First-principles data

- LaFe₂Ge₂ in I4/mmm, #139, compare: mixture: PBEsol against the same mixture relaxed again PBEsol energy relative to the mixture of competing phases -38 meV atom⁻¹